Simulation summary

Q: What does HSE06 give for NaMn<sub>6</sub>Ti<sub>8</sub>O<sub>24</sub> (No. 47) (remark: the magnetic order is undecided)?
A: The net moment is 0.03 μB/atom.

Task: estimate the r2SCAN+U result for Ni<sub>9</sub>MnO<sub>10</sub> (No. 12).
Answer: net moment 0.15 μB/atom

Task: estimate the r2SCAN result for RbKSc18Zr8O4 (Pmm2) (remark: the magnetic order is undecided).
Answer: net moment 0.19 μB/atom

Task: estimate the PBEsol result for MgAuIn (No. 216).
Answer: net moment 0.00 μB/atom

Task: estimate the r2SCAN result for HeLa<sub>8</sub>N<sub>8</sub> (No. 216).
Answer: net moment 0.00 μB/atom

Task: estimate the r2SCAN result for Li<sub>4</sub>UO<sub>5</sub> (No. 87).
Answer: net moment 0.00 μB/atom

Task: estimate the r2SCAN result for NdPt3Be2 (Cmmm) (remark: 4f moments left out).
Answer: net moment 0.00 μB/atom

Task: estimate the r2SCAN result for KCuGeP<sub>2</sub> (No. 119).
Answer: net moment 0.00 μB/atom

Q: What does r2SCAN give for NaGdZn6V16O48 (C2) (remark: the magnetic order is undecided)?
A: The net moment is 0.10 μB/atom.

Q: What does r2SCAN+rVV10 give for ZnInAsSe (No. 160)?
A: The net moment is 0.00 μB/atom.

Q: What does r2SCAN+rVV10 give for Ac<sub>2</sub>Th<sub>2</sub>O<sub>7</sub> (No. 227)?
A: The net moment is 0.00 μB/atom.

Task: estimate the r2SCAN result for Ni<sub>10</sub>CuZn<sub>7</sub>TlTe<sub>2</sub> (No. 107) (remark: the magnetic order is undecided).
Answer: net moment 0.00 μB/atom